First-principles data

| crystal | case | functional | remark | result |
|---|---|---|---|---|
| amorphous indium gallium zinc oxide with an atomic ratio of In:Ga:Zn = 1:3:6 | Ga atom (bonded to 4 O; 3.20 Å from the defect) at interstitial H (charge -1; as a hydroxyl; nearest metals Ga at 2.3 Å, Zn at 2.4 Å, Zn at 2.7 Å, Zn at 2.8 Å and In at 3.0 Å) | LAK on r²SCAN geometries | such values missed their lab check; a learned potential made the glass; metals trap two of the electrons, and in HSE06 such forms are almost never as stable as charge +1 | C_Q (e²qQ/h) of ⁷¹Ga 21.7 MHz |
| InGaZnO4 in the amorphous state | Ga atom (bonded to 4 O; to 5 O without the defect; 2.84 Å from the defect) at interstitial H (charge +1; as a hydroxyl; nearest metals Zn at 2.2 Å, Zn at 2.4 Å, In at 2.5 Å, Ga at 2.7 Å and Ga at 2.8 Å) | LAK on r²SCAN geometries | such values missed their lab check; a learned potential made the glass | C_Q (e²qQ/h) of ⁷¹Ga 22.9 MHz |
| amorphous In-Ga oxide (In:Ga = 1:1) | Ga atom (bonded to 4 O; 2.82 Å from the defect) at interstitial H (charge -1; as a hydroxyl; nearest metals Ga at 2.4 Å, In at 2.6 Å, In at 2.7 Å, Ga at 2.8 Å and Ga at 2.9 Å) | LAK on r²SCAN geometries | such values missed their lab check; a learned potential made the glass; the structure isn't a minimum in HSE06; metals trap two of the electrons, and in HSE06 such forms are almost never as stable as charge +1; includes a lasting rearrangement of the glass | C_Q (e²qQ/h) of ⁷¹Ga 12.2 MHz |
| Ga2O3 in the amorphous state | Ga atom (bonded to 4 O; to 5 O without the defect; 3.02 Å from the defect) at an O vacancy holding one H (charge +1; as H on metal; the missing O was bonded to 3 Ga; nearest metals Ga at 1.7 Å, Ga at 1.8 Å, Ga at 2.4 Å, Ga at 3.0 Å and Ga at 3.1 Å) | LAK on r²SCAN geometries | such values missed their lab check; a learned potential made the glass; includes a lasting rearrangement of the glass | C_Q (e²qQ/h) of ⁷¹Ga 22.5 MHz |
| amorphous indium gallium zinc oxide with an atomic ratio of In:Ga:Zn = 2:3:1 | Ga atom (bonded to 4 O; 2.92 Å from the defect) at interstitial H (charge -1; as H on metal; nearest metals In at 1.8 Å, In at 2.1 Å, Ga at 2.9 Å, In at 3.0 Å and Ga at 3.4 Å) | r²SCAN | such values missed their lab check; a learned potential made the glass; usually not the lowest form at this charge | C_Q (e²qQ/h) of ⁷¹Ga 12.3 MHz; electric field gradient asymmetry parameter 0.87 |
| amorphous In-Ga-Zn oxide (In:Ga:Zn = 1:3:2) | Ga atom (bonded to 4 O; 3.98 Å from the defect) at an O vacancy holding one H (charge -1; as H on metal; the missing O was bonded to 1 In and 2 Ga; nearest metals Ga at 1.5 Å, Ga at 1.7 Å, In at 2.7 Å, Zn at 3.1 Å and In at 3.5 Å) | r²SCAN | such values missed their lab check; a learned potential made the glass; metals trap two of the electrons, and in HSE06 such forms are almost never as stable as charge +1 | C_Q (e²qQ/h) of ⁷¹Ga 9.5 MHz; electric field gradient asymmetry parameter 0.47 |
| amorphous Ga-Zn mixed oxide with a molar Ga-to-Zn ratio of 2:1 | Ga atom (bonded to 4 O at 1.82 to 1.93 Å), defect-free quenched configuration #1 | LAK on r²SCAN geometries | such values missed their lab check; a learned potential made the glass; the sign means little, as η is near 1 | C_Q (e²qQ/h) of ⁷¹Ga 22.7 MHz |
| amorphous indium gallium zinc oxide with an atomic ratio of In:Ga:Zn = 1:2:1 | Ga atom (bonded to 5 O at 1.91 to 2.10 Å), defect-free quenched configuration #1 | r²SCAN with semicore states | such values missed their lab check; a learned potential made the glass | C_Q (e²qQ/h) of ⁷¹Ga 25.0 MHz |
| amorphous Ga-Zn mixed oxide with a molar Ga-to-Zn ratio of 1:2 | Ga atom (neighbours O at 1.87, 1.92 and 2.02 Å; H at 1.55 Å; nearest metal Zn at 2.82 Å; 1.55 Å from the defect) at an O vacancy holding one H (charge +1; as H on metal; the missing O was bonded to 2 Ga and 1 Zn; nearest metals Ga at 1.7 Å, Zn at 2.9 Å, Ga at 3.0 Å, Zn at 3.4 Å and Zn at 3.4 Å) | LAK on r²SCAN geometries | such values missed their lab check; a learned potential made the glass | C_Q (e²qQ/h) of ⁷¹Ga -35.1 MHz; electric field gradient asymmetry parameter 0.65 |
| amorphous Ga-Zn mixed oxide with a molar Ga-to-Zn ratio of 5:1 | Ga atom (bonded to 4 O; 2.97 Å from the defect) at an O vacancy (charge +2; the missing O was bonded to 2 Ga and 1 Zn; nearest metals Ga at 2.0 Å, Zn at 2.4 Å, Ga at 2.9 Å, Ga at 3.0 Å and Ga at 3.1 Å) | HSE06 on r²SCAN geometries | such values missed their lab check; a learned potential made the glass; includes a lasting rearrangement of the glass | C_Q (e²qQ/h) of ⁷¹Ga -18.7 MHz |
| amorphous indium gallium zinc oxide with an atomic ratio of In:Ga:Zn = 2:1:1 | Ga atom (bonded to 5 O at 1.87 to 2.02 Å), defect-free quenched configuration #3 | HSE06 on r²SCAN geometries | such values missed their lab check; a learned potential made the glass; the sign means little, as η is near 1 | C_Q (e²qQ/h) of ⁷¹Ga 17.4 MHz |
| amorphous indium gallium zinc oxide with an atomic ratio of In:Ga:Zn = 2:1:3 | Ga atom (bonded to 5 O; 2.79 Å from the defect) at an O vacancy (charge 0; the missing O was bonded to 1 In, 1 Ga and 2 Zn; nearest metals Ga at 1.7 Å, In at 1.9 Å, Zn at 2.0 Å, Zn at 2.6 Å and Ga at 2.8 Å) | HSE06 on r²SCAN geometries | such values missed their lab check; a learned potential made the glass; it may ionize in a larger cell | C_Q (e²qQ/h) of ⁷¹Ga 15.6 MHz |
| amorphous In-Ga-Zn oxide (In:Ga:Zn = 3:1:2) | Ga atom (bonded to 5 O and 1 H; to 5 O without the defect; 1.76 Å from the defect) at interstitial H (charge -1; as H on metal; nearest metals Zn at 1.7 Å, Ga at 1.8 Å, In at 2.6 Å, Ga at 3.2 Å and Zn at 3.2 Å) | r²SCAN | such values missed their lab check; a learned potential made the glass; usually not the lowest form at this charge | C_Q (e²qQ/h) of ⁷¹Ga -11.3 MHz; electric field gradient asymmetry parameter 0.87 |
| amorphous In-Ga mixed oxide with a molar In-to-Ga ratio of 1:5 | Ga atom (bonded to 5 O; 2.82 Å from the defect) at interstitial H (charge -1; as H on metal; nearest metals Ga at 1.7 Å, Ga at 1.8 Å, Ga at 2.3 Å, Ga at 2.8 Å and In at 3.3 Å) | r²SCAN | such values missed their lab check; a learned potential made the glass; usually not the lowest form at this charge | C_Q (e²qQ/h) of ⁷¹Ga -19.9 MHz; electric field gradient asymmetry parameter 0.86 |
| amorphous indium gallium zinc oxide with an atomic ratio of In:Ga:Zn = 5:1:3 | Ga atom (bonded to 4 O at 1.83 to 1.88 Å), defect-free quenched configuration #3 | LAK on r²SCAN geometries | such values missed their lab check; a learned potential made the glass | C_Q (e²qQ/h) of ⁷¹Ga 6.2 MHz |
| amorphous Ga-Zn oxide (Ga:Zn = 1:1) | Ga atom (with a share of the trapped electrons; neighbours O at 1.82, 1.87 and 1.99 Å; nearest metal Zn at 2.62 Å; 1.5 Å from the defect) at an O vacancy holding one H (charge -1; as H on metal; the missing O was bonded to 1 Ga and 3 Zn; nearest metals Ga at 1.5 Å, Zn at 1.7 Å, Zn at 1.8 Å, Zn at 2.0 Å and Ga at 3.3 Å) | LAK on r²SCAN geometries | such values missed their lab check; a learned potential made the glass; metals trap two of the electrons, and in HSE06 such forms are almost never as stable as charge +1 | C_Q (e²qQ/h) of ⁷¹Ga 26.3 MHz; electric field gradient asymmetry parameter 0.34 |
| amorphous indium gallium zinc oxide with an atomic ratio of In:Ga:Zn = 2:1:2 | Ga atom (bonded to 4 O; 2.73 Å from the defect) at interstitial H (charge +1; as a hydroxyl; nearest metals In at 2.5 Å, Ga at 2.7 Å, In at 2.7 Å, In at 2.9 Å and Ga at 2.9 Å) | LAK on r²SCAN geometries | such values missed their lab check; a learned potential made the glass | C_Q (e²qQ/h) of ⁷¹Ga -18.0 MHz |
| amorphous In-Ga mixed oxide with a molar In-to-Ga ratio of 2:1 | Ga atom (bonded to 4 O; 2.69 Å from the defect) at interstitial H (charge -1; as H on metal; nearest metals In at 1.9 Å, In at 2.0 Å, In at 2.4 Å, Ga at 2.7 Å and Ga at 3.2 Å) | r²SCAN | such values missed their lab check; a learned potential made the glass; usually not the lowest form at this charge | C_Q (e²qQ/h) of ⁷¹Ga 21.5 MHz; electric field gradient asymmetry parameter 0.31 |
| amorphous indium gallium zinc oxide with an atomic ratio of In:Ga:Zn = 4:2:3 | Ga atom (bonded to 4 O; 2.30 Å from the defect) at an O vacancy (charge +2; the missing O was bonded to 1 In, 1 Ga and 1 Zn; nearest metals Zn at 2.2 Å, In at 2.2 Å, Ga at 2.3 Å, Zn at 3.3 Å and In at 3.4 Å) | LAK on r²SCAN geometries | such values missed their lab check; a learned potential made the glass | C_Q (e²qQ/h) of ⁷¹Ga 24.4 MHz |
| amorphous indium gallium zinc oxide with an atomic ratio of In:Ga:Zn = 2:2:1 | Ga atom (with a share of the trapped electrons; neighbours O at 1.83, 1.93 and 2.08 Å; nearest metal In at 2.61 Å; 4.43 Å from the defect) at interstitial H (charge -1; as a hydroxyl; nearest metals Ga at 2.3 Å, In at 2.6 Å, In at 2.7 Å, Ga at 2.7 Å and In at 2.9 Å) | HSE06 on r²SCAN geometries | such values missed their lab check; a learned potential made the glass; the structure isn't a minimum in HSE06; metals trap two of the electrons, and in HSE06 such forms are almost never as stable as charge +1; the sign means little, as η is near 1 | C_Q (e²qQ/h) of ⁷¹Ga 32.7 MHz; electric field gradient asymmetry parameter 0.94 |
| amorphous indium gallium zinc oxide with an atomic ratio of In:Ga:Zn = 1:1:2 | Ga atom (bonded to 4 O; 3.60 Å from the defect) at interstitial H (charge +1; as a hydroxyl; nearest metals Ga at 2.3 Å, Zn at 2.4 Å, Ga at 2.7 Å, Zn at 2.9 Å and Ga at 3.6 Å) | HSE06 on r²SCAN geometries | such values missed their lab check; a learned potential made the glass | C_Q (e²qQ/h) of ⁷¹Ga -16.9 MHz |
| amorphous indium gallium zinc oxide with an atomic ratio of In:Ga:Zn = 3:1:1 | Ga atom (bonded to 6 O; to 4 O without the defect; 2.32 Å from the defect) at interstitial H (charge -1; as a hydroxyl; nearest metals Ga at 2.3 Å, In at 2.5 Å, In at 2.5 Å, In at 2.8 Å and Ga at 2.9 Å) | HSE06 on r²SCAN geometries | such values missed their lab check; a learned potential made the glass; it may ionize in a larger cell; metals trap two of the electrons, and in HSE06 such forms are almost never as stable as charge +1; includes a lasting rearrangement of the glass | C_Q (e²qQ/h) of ⁷¹Ga -12.1 MHz |